Computed values

With r2SCAN on HSE06 geometries, we obtain for the point defect W_i in monoclinic HfO2 (P21/c) (charge -3, spin 1/2, about C1 symmetry, nucleus: Hf with 7 O at 2.05 to 2.24 Å, 4.4 Å from the atom with the most spin) (remark: hardly checked against measurements for such a metal; this charge is never the stable one; the isotropic part lacks core polarization) an isotropic ¹⁷⁷Hf hyperfine coupling a of 12.7 MHz and an axial ¹⁷⁷Hf hyperfine coupling b (A∥ = a + 2b) of 0.74 MHz.